{"compound": "bare Mo(110) versus amorphous TiO2 with 4.1 OH per nm²", "system": "initial uptake of MoCl5 after the inhibitor butylphosphonic acid (100 Pa; a full layer wherever it stays), precursor at 10 Pa", "method": "transition-state theory on rev-vdW-DF2//r²SCAN+rVV10 (no better than guessing on published processes)", "remark": "this method missed its lab check on sticking probabilities; first steps on ideal surfaces, not a film's selectivity; one patch of a glass that a learned potential made; this approach missed its lab check on selectivity", "log10 of the uptake selectivity for Mo(110) over TiO2 (ratio of rates) at 250 °C": -36.4}